DFT results

r2SCAN+rVV10 predicts that the reaction Si-O + HCl → Si-Cl + H-O of one molecule with one Si-O bond in SiO$_{2}$ glass of ordinary density modelled by the bond-switching method (one bond selected for low E$_{TS}$, r = 1.64 Å, CN(attacked Si) = 4 O, CN(leaving O) = 2 Si, θ(Si–O–Si) = 113°) (remark: barely checked against measurements; the glass is a bond-switching model; probably about 0.2 eV too low, to judge by coupled cluster on molecules) has a TS energy (relative to the isolated molecule and bare glass) of 0.70 eV and a barrier to reaction from the molecule's energetically most favourable state beside the bond of 1.02 eV.
HSE06 predicts that a Re substitutional on Al in alpha-alumina (space group R$\bar{3}$c) (charge -1, spin 1/2, about C1 symmetry, nucleus: Al with 6 O at 1.81 to 1.99 Å, 3.51 Å from the atom with the most spin) has a ²⁷Al quadrupolar coupling constant of -4.12 MHz, a η of 0.56, a Voronoi atomic spin population ρ of 0.002 electrons, a l = 0 projected spin population in the atom's PAW sphere of 0.001 electrons and an integrated p spin density inside the atomic PAW sphere of 0.001 electrons.
r2SCAN on HSE06 geometries gives a pair made of a Nb substitutional on Hf and a N substitutional on O in m-hafnium oxide (charge +1, spin 1/2, on the O site with 3 Hf at a mean 2.08 Å, about C1 symmetry, nucleus: O with 3 Hf at 2.02 to 2.16 Å, 2.8 Å from the atom with the most spin) (remark: this charge is never the stable one; in a test radical the isotropic part was over 25% off the all-electron value) an isotropic hyperfine interaction with the oxygen-17 nucleus of -11.0 MHz and a ¹⁷O dipolar hyperfine coupling T (A∥ = a$_{iso}$ + 2T) of -5.51 MHz.
r2SCAN + one-dimensional multiphonon theory with HSE06 coupling predicts that a Ru substitutional on In in bixbyite indium oxide (space group Ia$\bar{3}$) (6-fold O-coordinated In site, mean distance 2.18 Å, total magnetic moment 2 μB for q = +1 and 1 μB for q = 0) (remark: a real capture probably passes through an excited state; one charge would lose its carrier to a band; other routes probably dominate; such values missed their lab check badly, and real capture can be far faster) has a direct NMP electron capture cross section, 300 K, charge state +1 of 3.2e-22 cm².